Calculated properties

BaTi<sub>2</sub>HfO<sub>6</sub> in P4/mmm, no. 123 by rSCAN -> calculated E<sub>g</sub> 0.00 eV